Calculated properties

According to r²SCAN shifted to the HSE06 gap, Ge1 Na4 O6 Pd1 in C2, #5 has a refractive index at 589 nm (perpendicular to the ab plane) of 2.03, a refractive index at 589 nm (along b) of 2.30 and a refractive index at 589 nm (along a) of 2.31. According to r²SCAN shifted to the HSE06 gap, Al1 In2 P3 in I-4m2, #119 has a refractive index at 589 nm (across c) of 3.31 and a refractive index at 589 nm (along c) of 3.25.